Simulation summary

alpha-Al2O3 (R-3c), Ag migration by the interstitial mechanism, path: the lowest for long-range travel, charge +2 | DFT-PBEsol (remark: a rival form or path lies close; the supercell may bias an open shell's anisotropy; not checked against measurements) | ΔP<sub>min</sub>, lowest principal value of the transition-state elastic dipole tensor less the orientational average of the ground-state one (P > 0 for expansion): -0.6 eV | ΔP<sub>2</sub> (ΔP<sub>1</sub> ≤ ΔP<sub>2</sub> ≤ ΔP<sub>3</sub>), principal values of the saddle-point elastic dipole minus the orientation-averaged ground-state dipole, positive = expansive: 4.1 eV | largest principal value of the saddle-point elastic dipole tensor relative to the orientationally averaged ground-state dipole tensor (positive for lattice expansion): 18.1 eV
beta-silicon carbide, N hopping between interstitial positions, path: the lowest for long-range travel, charge 0 | DFT-HSE06 (remark: a rival form or path lies close; not checked against measurements) | ΔP<sub>min</sub>, lowest principal value of the transition-state elastic dipole tensor less the orientational average of the ground-state one (P > 0 for expansion): -20.7 eV | ΔP<sub>2</sub> (ΔP<sub>1</sub> ≤ ΔP<sub>2</sub> ≤ ΔP<sub>3</sub>), principal values of the saddle-point elastic dipole minus the orientation-averaged ground-state dipole, positive = expansive: -4.2 eV | largest principal value of the saddle-point elastic dipole tensor relative to the orientationally averaged ground-state dipole tensor (positive for lattice expansion): 10.9 eV
hafnium dioxide (Pca2<sub>1</sub>), Pd hopping between interstitial positions, path: the lowest for long-range travel along one line, charge +2 | DFT-PBEsol (remark: a rival form or path lies close; not checked against measurements) | ΔP<sub>min</sub>, lowest principal value of the transition-state elastic dipole tensor less the orientational average of the ground-state one (P > 0 for expansion): -6.8 eV | ΔP<sub>2</sub> (ΔP<sub>1</sub> ≤ ΔP<sub>2</sub> ≤ ΔP<sub>3</sub>), principal values of the saddle-point elastic dipole minus the orientation-averaged ground-state dipole, positive = expansive: 5.4 eV | largest principal value of the saddle-point elastic dipole tensor relative to the orientationally averaged ground-state dipole tensor (positive for lattice expansion): 24.9 eV